Calculated properties

Task: estimate the HSE06 result for interstitial Pd in zinc-blende GaP (space group F-43m) (with the pure elements as reservoirs) (remark: a lower state may be missing; a hybrid suits this metal reservoir poorly; not checked against measurements).
Answer: formation energy with Fermi level in mid gap 1.04 eV, most stable charge with Fermi level in mid gap 0.00 e, formation energy with Fermi level at valence band top (charge +1) 0.94 eV and formation energy with Fermi level at valence band top (charge 0) 1.04 eV

Q: What does ωB97M-V/SMD//B3LYP-D4 with 12 explicit outer waters give for aqueous [Au(CH3N5)(OH)2(H2O)]⁺ (square planar, singlet, ligand bound by 1 ring N, protonated at ring N; ligand, in any protonation state: 5-aminotetrazolate)?
A: The total intrinsic atomic orbital charge on the outer waters is 0.33 e.

Task: estimate the r²SCAN+rVV10 result for the band of the antisymmetric C-H stretch of CH3 bonded to C (2 modes per cell) at the reacting site after the step N-Hf(NH2)(NEtMe)2* + NH3 → N-Hf(NH2)2(NEtMe)* + HNEtMe (earlier: Hf(NEtMe)4 binds at N-H and loses NEtMe as HNEtMe, then NH3 replaces the grafted group's NEtMe with NH2, releasing HNEtMe) on β-Si3N4(0001) with 6.0 NH2 and 6.0 NH per nm² (1.5 nm² cell) (remark: such values missed their lab check in r2SCAN+rVV10; the product may have lower forms).
Answer: harmonic wavenumber of the band's lowest mode 3087 cm-1, harmonic wavenumber of the band's highest mode 3100 cm-1, harmonic wavenumber (as seen by a field normal to the surface) 3095 cm-1 and harmonic wavenumber (as seen by a field parallel to the surface) 3088 cm-1

Q: What does PBEsol on r²SCAN geometries give for W diffusing by the vacancy mechanism in NiSi2 (space group Fm-3m, #225) (occupying the Ni lattice site, associated with a missing Ni atom) (remark: not checked against measurements; activation energies built on it missed their lab check)?
A: The migration barrier (in all three dimensions) is 3.35 eV and the top of the highest hop in which the guest moves (above the lowest guest-vacancy pair) is 3.35 eV.

Task: estimate the rev-vdW-DF2 result for the band of the antisymmetric Hf-O stretch of O bonded to three Hf and Mo (mixed with the Mo-O stretch of OH bonded to Hf and Mo; the 3rd highest in wavenumber of 3 such; one mode per cell) at the reacting site after the step O-MoF5* + H2O → O-MoF4(OH)* + HF (earlier: MoF6 binds at O-H and loses F as HF) on hydroxylated monoclinic HfO2(-111), with 2.3 terminal OH and 2.3 bridging OH per nm² (1.3 nm² cell) (remark: such values missed their lab check in r2SCAN+rVV10; other bonds also changed, which the equation doesn't show; the product may have lower forms; less sure, as it couples to atoms that were held).
Answer: harmonic wavenumber 455 cm-1

Task: estimate the r²SCAN on HSE06 geometries result for B on Al's site next to Sc on Al's site in wurtzite AlN (space group P63mc) (charge -1, spin 1/2, about C1 symmetry, nucleus: N with 4 Al at 1.88 to 1.93 Å, 3.54 Å from the atom with the most spin) (remark: in a test radical the isotropic part was over 25% off the all-electron value).
Answer: isotropic ¹⁴N hyperfine coupling a 34.5 MHz and axial ¹⁴N hyperfine coupling b (A∥ = a + 2b) 1.56 MHz

Q: What does r²SCAN+rVV10 give for initially bare HfN(100), after adsorbing 14.7 F per nm² (0.81 nm² cell) (remark: a rebuilt layer, which a real surface needn't reach; from a provisional projection; r2SCAN+rVV10's magnetism here may be an artefact)?
A: The mean F-Hf ICOHP (added F bonded to 2 Hf) is -4.21 eV and the mean F-Hf bond order ICOBI (added F bonded to 2 Hf) is 0.44.

Task: estimate the HSE06 on r²SCAN geometries result for an O atom (bonded to 2 In and 1 Ga; 3.31 Å from the defect) at an O vacancy holding one H (charge -1; as H on metal; the missing O was bonded to 2 In and 1 Ga; nearest metals Ga at 1.7 Å, In at 1.8 Å, In at 2.2 Å, Ga at 3.1 Å and Ga at 3.4 Å) in a-In–Ga–Zn–O with cation ratio In:Ga:Zn = 3:2:1 (remark: such values missed their lab check; a learned potential made the glass; it may ionize in a larger cell; metals trap two of the electrons, and in HSE06 such forms are almost never as stable as charge +1).
Answer: quadrupole coupling C_Q of ¹⁷O 5.83 MHz

Q: What does RPBE//r²SCAN+rVV10 give for the reaction Sc* + TaCl5(g) → [1 Ta in Sc's place, with 2 Cl adsorbed]* + ScCl3(g) at a top Sc atom (originally bonded to 5 O) on bare bixbyite Sc2O3(111) surface (A = 1.67 nm² per surface cell) (remark: not checked against measurements)?
A: The reaction energy of the conversion is -2.71 eV.

Q: What does G0W0@ωB97X-D3(BJ)//ωB97X-D3(BJ) give for gaseous Ru(dmbd)(CO)3 (name: tricarbonyl(2,3-dimethylbutadiene)ruthenium) (remark: not checked against measurements)?
A: The binding energy of occupied level 1 (counted from the highest, with levels of like energy grouped) is 8.1 eV, the binding energy of occupied level 2 (counted from the highest, with levels of like energy grouped) is 9.0 eV, the binding energy of occupied level 3 (counted from the highest, with levels of like energy grouped) is 9.1 eV, the binding energy of occupied level 4 (counted from the highest, with levels of like energy grouped) is 9.2 eV, the binding energy of occupied level 5 (counted from the highest, with levels of like energy grouped) is 9.6 eV and the binding energy of occupied level 6 (counted from the highest, with levels of like energy grouped) is 11.0 eV.

Task: estimate the r2SCAN result for Ge on La's site next to interstitial O in hexagonal La2O3 (space group P-3m1) (charge -1, C1 but nearly Cs symmetry, local vibrational mode: the highest of 5, mainly a stretch of Ge-O) (remark: its lab check passed, but had no case like this; the structure may be metastable in r2SCAN; the structure changed as it relaxed).
Answer: isotope shift of the harmonic wavenumber (¹⁸O in place of ¹⁶O at the defect's O) -36.0 cm-1

Task: estimate the RPBE ΔSCF on r²SCAN+rVV10 geometries result for a surface Ta atom (bonded to 5 N and H, and to C of the adsorbate; 0.7 Å below the adsorbate-free surface's top heavy atom; one of 2 alike) beside intact adsorbed GaMe3 on bare cubic TaN(100), distorted (coverage 0.65 per nm²) (remark: its lab check passed, but had no case like this; the thin slab distorts; the surface is metastable, as it has a lower form; the slab is probably too thin, so it may be 0.4 eV off).
Answer: core-level Ta 4f7/2 binding-energy shift (relative to the substrate's own line) -0.09 eV

Task: estimate the result of a mean-field microkinetic model on r²SCAN+rVV10//rev-vdW-DF2 (worse than guessing on published processes) for thermal ALD of TiSi2 on Si/Ti-terminated C54-TiSi2(131) (axes a < b < c) from Ti(N(CH3)2)4, then SiH4, then H2 (doses: 10 Pa for 2 s then 100 Pa for 10 s then 100 Pa for 10 s, with 5 s purges) (remark: this model missed its lab check; the model has no sink for the precursor's carbon, so any that stays limits growth; saturation is unsure, as dense layers rebuild the surface; no growth of TiSi2, with solid Si3N4 favoured; that may be false, as this functional puts deposition too far uphill).
Answer: net Si growth per cycle (200 °C) 0.00 atoms/nm², net Ti growth per cycle (200 °C) 0.00 atoms/nm², net Si growth per cycle (400 °C) 0.011 atoms/nm² and net Ti growth per cycle (400 °C) 0.0056 atoms/nm²

Task: estimate the r²SCAN + T-matrix and Boltzmann transport result for Cr on Ga's site in β-Ga2O3 (space group C2/m) (octahedral Ga site, charge +1, 2 unpaired electrons, no free-carrier scattering, 1e20 defects/cm³, averaged over directions) (remark: this method missed its lab check on dopants that give free carriers; the defect's scattering is probably a little low; leaves out scattering by the defect's spin or reorientation; the change in the bonds probably reaches beyond the atoms calculated).
Answer: lattice thermal conductivity at 200 K 26.8 W/(m K), lattice thermal conductivity at 400 K 12.4 W/(m K) and lattice thermal conductivity at 600 K 8.17 W/(m K)

Task: estimate the LAK ΔSCF on r²SCAN geometries result for an O atom (neighbours Zn at 1.93 Å (which has 4 O), Zn at 2.01 Å (5 O), Zn at 2.10 Å (4 O), In at 2.14 Å (5 O); 2.03 Å from the defect) at an O vacancy (charge +2; the missing O was bonded to 2 In and 2 Zn; nearest metals In at 2.4 Å, In at 2.4 Å, Zn at 2.5 Å, Zn at 2.5 Å and Zn at 2.8 Å) in amorphous In-Zn oxide (In:Zn = 1:2) (remark: not checked against measurements; a learned potential made the glass; includes a lasting rearrangement of the glass; without the cell's charged background, about 0.2 eV higher per unit of positive charge).
Answer: core-level O 1s binding-energy shift (relative to its element's mean in the defect-free film) 0.61 eV

Q: What does harmonic transition-state theory on r²SCAN+rVV10//rev-vdW-DF2 give for the reaction Ni(CH3CH(CH3)NCHCHNC(CH3)CH3)* → Ni* + CH3CH(CH3)NCHCHNC(CH3)CH3* on Ni/Si-terminated NiSi(010) (axes b < a < c) (remark: the same calculation in rev-vdW-DF2 missed its lab check on barriers; only an estimate, as no saddle converged)?
A: The log10 of the forward rate constant in s⁻¹ (200 °C) is -0.3, the log10 of the forward rate constant in s⁻¹ (300 °C) is 2.1, the log10 of the forward rate constant in s⁻¹ (400 °C) is 3.7 and the log10 of the backward rate constant in s⁻¹ (300 °C, per site at unit coverages) is 0.0.

Q: What does r²SCAN+rVV10//rev-vdW-DF2 give for the elementary step Al(C2H5)(CH3O)* → Al(CH3O)* + C2H5* on the Al-terminated D0₂₃-ZrAl3(110) slab (remark: this method puts whole depositions too far uphill)?
A: The reaction energy (each species adsorbed separately) is 0.76 eV.

Q: What does ωB97M-V/SMD//B3LYP-D4 with 12 explicit outer waters give for the monoanion [Au(C3H3N2)2]⁻ in water solution (linear, singlet, ligand bound by 2 ring N; ligand, in any protonation state: pyrazole)?
A: The total intrinsic atomic orbital charge on the outer waters is -0.30 e.

Q: What does HSE06 on r²SCAN geometries give for a Ga atom (with a share of the trapped electrons; neighbours O at 1.85, 1.90 and 1.94 Å; nearest metal Ga at 2.41 Å; 1.57 Å from the defect) at an O vacancy (charge 0; the missing O was bonded to 2 Ga and 1 Zn; nearest metals Ga at 1.4 Å, Ga at 1.6 Å, Zn at 2.3 Å, Ga at 2.8 Å and Ga at 3.2 Å) in amorphous Ga-Zn-O with Ga:Zn = 5:1 (remark: such values missed their lab check; a learned potential made the glass)?
A: The quadrupole coupling C_Q of ⁷¹Ga is -23.5 MHz and the field-gradient asymmetry η is 0.48.

Q: What does binary-encounter-Bethe (BEB) theory on G0W0 levels//ωB97X-D3(BJ) give for gaseous P(SiH3)2 (name: bis(silyl)phosphorus) (remark: not checked against measurements)?
A: The total electron-impact ionization cross section at 10 eV is 0.0758 Å², the total electron-impact ionization cross section at 12 eV is 0.828 Å², the total electron-impact ionization cross section at 15 eV is 2.94 Å², the total electron-impact ionization cross section at 20 eV is 6.49 Å², the total electron-impact ionization cross section at 30 eV is 11.0 Å² and the total electron-impact ionization cross section at 50 eV is 13.4 Å².

Q: What does RPBE on r²SCAN geometries give for In diffusing interstitially in Ta4N5 (space group I4/m, #87) (remark: not checked against measurements; a lower path may be missing)?
A: The migration barrier (along [001]) is 4.03 eV, the upper bound on the migration barrier (in all three dimensions) is 4.65 eV and the solution energy at the highest saddle (against bulk In) is 9.13 eV.

Task: estimate the rev-vdW-DF2 result for an ordered monolayer of the amine C18H39N (R-NH2 → RNH2*, R = octadecyl) on bare β-Mo2N(001) (5.54 molecules per nm², 1 per cell) (remark: this kind of calculation missed its lab check; r2SCAN+rVV10's magnetism here may be an artefact).
Answer: monolayer thickness (from the uncoated surface's top atom to the molecules', not counting H) 23.3 Å

Task: estimate the r2SCAN result for ZrO2 in the polar orthorhombic Pca2_1 structure with Se substituted on 3.12% of the anion sites (no external stress, supercell composition Zr32O62Se2) (remark: not checked against measurements).
Answer: Hill bulk modulus 190 GPa and Hill shear modulus 89 GPa

Task: estimate the PBEsol on r²SCAN geometries result for Sn migration by the vacancy mechanism in RuTi (space group Pm-3m) (on Ru's site, paired with a vacancy of Ru) (remark: not checked against measurements; a structure wasn't relaxed in its final electronic state; an upper bound; activation energies built on it missed their lab check).
Answer: migration barrier (in all three dimensions) 4.11 eV and top of the highest hop in which the guest moves (above the lowest guest-vacancy pair) 1.37 eV